Calculated properties

CGeSi2 (110) (space group #26), 12.0 Å thin film
functional: PET-MAD-S 1.6 (machine-learned potential)
surface energy: 0.91 J/m^2

FeSi-type AlPd (001), 9.8 Å thin film
functional: MEAM (force field)
surface energy: 1.29 J/m^2

wurtzite CuCl (space group P63mc), (10-10) surface, 9.9 Å film
functional: MACE-MPA-0+D3(BJ) (machine-learned potential)
surface energy: 0.09 J/m^2

tetragonal BaFe2As2 (space group I4/mmm), (100) surface, 5.9 Å film
functional: r2SCAN+rVV10
remark: doubtful
surface energy: 1.62 J/m^2

L11 CoPt (11-20), 5.3 Å thin film
functional: LDA
remark: doubtful: it includes the strain energy of another functional's geometry
surface energy: 2.80 J/m^2

AlGa5P6 (010) (space group #8), 5.8 Å thin film
functional: PBE
remark: doubtful: it includes the strain energy of another functional's geometry
surface energy: 0.78 J/m^2

Mn2AlB2 MAB phase (space group Cmmm), (100) surface, 10.1 Å film
functional: PBEsol
surface energy: 3.53 J/m^2

fcc Ir (111), 6.7 Å thin film
functional: BLYP
remark: doubtful: it includes the strain energy of another functional's geometry
surface energy: 1.57 J/m^2

HfZrO4 (space group Cmmm), (100) surface, 6.8 Å film
functional: PBEsol
surface energy: 0.87 J/m^2

HPbOBr (space group Pnma), (100) surface, 3.6 Å film
functional: PBEsol
surface energy: 0.30 J/m^2

ordered PtGe0.5Si0.5 (010) (space group #11), 7.4 Å thin film
functional: PBE
surface energy: 1.22 J/m^2

AlAsCa (11-20) (space group #156), 9.9 Å thin film
functional: LDA
remark: doubtful: it includes the strain energy of another functional's geometry
surface energy: 0.91 J/m^2

O3Y2 (010) (space group #56), 6.1 Å thin film
functional: PBE
remark: doubtful: it includes the strain energy of another functional's geometry
surface energy: 0.85 J/m^2
observed: O3Y2 (cubic, Ia-3): mean surface energy = 1.66 J/m² (surface enthalpy)

Ru2Si (001) (space group #62), 14.8 Å thin film
functional: MACE-MPA-0 (machine-learned potential)
surface energy: 2.36 J/m^2

Ge2IrNi (100) (space group #31), 3.6 Å thin film
functional: MACE-MPA-0 (machine-learned potential)
surface energy: 1.03 J/m^2

Al2CuPt (100) (space group #4), 14.2 Å thin film
functional: MACE-MPA-0 (machine-learned potential)
surface energy: 1.53 J/m^2

In3P2As (space group P3m1), (11-20) surface, 4.3 Å film
functional: PBE
surface energy: 0.42 J/m^2

CuSn4 (010) (space group #68), 12.1 Å thin film
functional: PBE
surface energy: 0.32 J/m^2

Nb2GaC (space group P63/mmc), (10-10) surface, 8.0 Å film
functional: MACE-MPA-0 (machine-learned potential)
surface energy: 2.31 J/m^2

ordered In0.25Ga0.75P (010) (space group #8), 7.8 Å thin film
functional: MACE-MPA-0 (machine-learned potential)
surface energy: 0.63 J/m^2

Cu2NiSn (100) (space group #40), 8.6 Å thin film
functional: PBE
surface energy: 0.98 J/m^2

LaCuOTe (space group P4/nmm), (100) surface, 6.2 Å film
functional: SevenNet-l3i5 (machine-learned potential)
surface energy: 0.54 J/m^2

B2 MgRh (110), 10.9 Å thin film
functional: MACE-MPA-0 (machine-learned potential)
surface energy: 1.48 J/m^2

rock-salt ClK (110) (space group #225), 20.3 Å thin film
functional: r2SCAN
surface energy: 0.30 J/m^2
observed: ClK (Fm-3m): mean surface energy = 0.11 J/m² (298 K)